{"formula": "hydroxylated monoclinic HfO2(-111) (2.3 terminal OH nm⁻², 2.3 bridging OH nm⁻²)", "case": "etch step HF(g) → F (on 1 Hf) + H (on 1 O) (HF splitting its H-F bond, starting over Hf and O), 1.31 nm² cell", "xc": "r²SCAN+rVV10", "remark": "not checked against measurements", "reaction energy (from the separated reactants to the product) [eV]": -1.79}
{"formula": "reaction CH3C(N)CHO* + O* → CH3C(N)CO* + OH* on the Cu(111) surface", "xc": "RPBE//rev-vdW-DF2", "remark": "not checked against measurements", "reaction energy (each species adsorbed separately) [eV]": 0.13}
{"formula": "the reaction SiH* → H* + Si* on Si-terminated TiSi(210) (axes b < c < a)", "xc": "r²SCAN+rVV10//rev-vdW-DF2", "remark": "not checked against measurements", "reaction energy (each species adsorbed separately) [eV]": -0.12}
{"formula": "the reaction NH2* → NH* + H* on Ni(111)", "xc": "optB88-vdW//rev-vdW-DF2", "remark": "not checked against measurements", "reaction energy (each species adsorbed separately) [eV]": -0.32}